Simulation summary

HfTaC in P3m1 by r2SCAN -> computed band gap 0.00 eV
TmNi2RuBe2 in Cmmm by r2SCAN (remark: 4f levels left out) -> computed band gap 0.00 eV